Simulation summary

| compound | symmetry | case | theory | result |
|---|---|---|---|---|
| Zn4O3Te | No. 121 | - | HSE | ΔHf -1.10 eV/atom |
| In5GaN3As3 | No. 156 | - | r²SCAN | volume 17.0 Å^3/atom |
| Co3Al2Si | No. 123 | AFM, alternating (100) planes | r²SCAN | total magnetic moment per atom 0.00 Bohr magnetons per atom |
| YZr2Au3 | No. 123 | - | PET-OMAD-S (machine-learned potential) | C44 33.56 GPa; VRH Poisson's ratio 0.435 |
| Zr2Co3Ni | R-3m | -0.75% biaxial strain in the (10-10) plane | EAM (force field) | volume 13.7 Å^3/atom |
| Ba2RuCdN | No. 123 | - | GAM | ΔHf -0.01 eV/atom |
| CdSr2RhO5 | No. 71 | - | LDA | volume 13.6 Å^3/atom |
| A15 V3Ge | No. 223 | uniaxial [110] strain of +0.5% | PBEsol+DMFT | maximum PM-phase persistent d-shell moment 0.320 μ_B; maximum equal-time d-shell moment 1.890 μ_B; mass enhancement m*/m 1.326 |